First-principles data

Formula & Case & Functional & Remark & Result \\
\hline
clean (-111) surface of monoclinic HfO$_{2}$ & one impact of a neutral 75 eV Ar atom, incident along the normal, aimed at a point 0.1 Å from the highest Hf atom, on a line that passes 1.69 Å from O at the top and 0.10 Å from Hf 0.9 Å below the top, slab at 0 K, depths below the host's highest atom, negative above it & r2SCAN molecular dynamics & the pseudopotentials make the closest collision's repulsion too high; one trajectory, not a mean & depth of the projectile (at 0.7 fs) -3.52 Å; depth of the projectile (at 4.1 fs) -2.87 Å; depth of the projectile (at 7.5 fs) -2.22 Å; depth of the projectile (at 10.9 fs) -1.57 Å; depth of the projectile (at 14.4 fs) -0.92 Å; depth of the projectile (at 19.3 fs) -0.30 Å \\
threefold-coordinated Ga atom with one dangling bond and three N neighbours, near the interface between Si$_{3}$N$_{4}$ and GaN(1-100) & 0.7 Å into the GaN from interface 1, total charge 0, reaction: Ga• + H2 → Ga-H + H & HISS & one path at one site in one model; the end was held apart, and is no minimum; not checked against measurements & reaction energy (final less initial state) 1.07 eV \\
the gas-phase ion-pair formation e⁻ + InF3(SMe2) → InF3⁻ + Me2S⁺ + e⁻ & - & r2SCAN-D4//ωB97X-D3(BJ) & not checked against measurements & thermochemical threshold energy at 0 K 7.18 eV \\
diamond cubic elemental silicon & interstitial zirconium ($\mathrm{Zr_{i}}$), μ$_{tot}$(q = +1) = 3 μB, μ$_{tot}$(q = 0) = 2 μB & HISS & the spin is unsure; such values missed their lab check & vertical emission energy if radiative (electron capture at charge +1) 0.21 eV; vertical photoionization energy (electron release from charge 0) 0.34 eV; vertical emission energy if radiative (hole capture at charge 0) 1.08 eV; vertical photoionization energy (hole release from charge +1) 1.20 eV \\